Within r2SCAN, P solute at the (21-31) twin boundary in hexagonal close-packed Ru (one impurity atom per 0.93 nm²) (remark: this method missed its lab check) is found to have a segregation energy at the most stable site, relative to a substitutional site in bulk Ru (negative = favorable segregation) of -2.00 eV.